DFT results

crystal, functional, remark, result
CF2CCHCCF(ads) → CCCHCCF2(ads) + F(ads) on Al-terminated θ-phase CuAl2(001), rev-vdW-DF2, the saddle has no imaginary mode on a rigid slab; the saddle is mainly another motion than the bond's breaking, F-C distance in the transition state (breaking bond) 1.41 Å; net Bader charge on the adsorbate in the transition state -3.45 e; zero-point correction to the forward barrier -0.02 eV
"loss of one F atom from adsorbed CF4 to the Ir(111) surface, leaving CF3* and F*", rev-vdW-DF2, -, F-C distance in the transition state (breaking bond) 2.35 Å; magnitude of the transition state's imaginary frequency (rigid slab) 97 cm-1; net Bader charge on the adsorbate in the transition state -0.46 e; zero-point correction to the forward barrier -0.09 eV